DFT results

cubic NaBaPbReO$_{6}$ in F$\bar{4}$3m by WC (remark: doubtful: the cell and its end members may not have kept one structure) => excess enthalpy over a mechanical mixture of Fm$\bar{3}$m NaBa$_{2}$ReO$_{6}$ and Fm$\bar{3}$m NaPb$_{2}$ReO$_{6}$ -1.850 meV/atom
(010) monoclinic GeSiO$_{4}$ surface in P2$_{1}$/c, t$_{film}$ = 6.6 Å by MACE-MPA-0 (machine-learned potential) => E$_{surf}$ 0.96 J m⁻²
(010) orthorhombic BAlN$_{2}$ surface in Pmn2$_{1}$, t$_{film}$ = 10.1 Å by r2SCAN (remark: doubtful: it includes the strain energy of another functional's geometry) => E$_{surf}$ 6.13 J m⁻²
Pd4SiGe3 in Pm by PET-MAD-S 1.6 (machine-learned potential) => V/N 15.9 Å^3/atom
FePd in R-3m, (11-20) surface, 8.0 Å film by PBEsol => avg. NN distance r$_{NN}$ 2.530 angstrom, extent of the slab's atomic coordinates along the surface normal 6.715 angstrom, minimum distance between any two atoms 2.413 angstrom
(111) L12 Fe$_{3}$Ge surface, t$_{film}$ = 10.5 Å by LDA => work function 4.53 eV
Al in Fm-3m, neutral Al interstitial, 36-atom cell, from the pure elements by MEAM (force field) => energy of formation 2.97 eV
Nb2VCN2 in I4/mmm, (001) surface, 6.7 Å film by PBE (remark: doubtful) => E$_{surf}$ 0.58 J m⁻²